Simulation summary

Ta2O5 (amorphous), reaction Ta-O + CH3OH → Ta-OCH3 + H-O of one molecule with one Ta-O bond, in the reactant complex for cleavage of one typical Ta–O bond (length 1.84 Å, Ta–O–Ta angle 145°, Ta center bound to 6 O, departing O to 2 Ta) by r²SCAN+rVV10 (remark: a learned potential made the glass; other bonds change too) -> Ta(attacked)–O(leaving) distance 1.85 Å, separation between the Ta under attack and the incoming molecule's O 4.14 Å, distance of the transferred hydrogen atom from the molecule's oxygen atom 1.04 Å, O(leaving)–H(transferred) distance 4.80 Å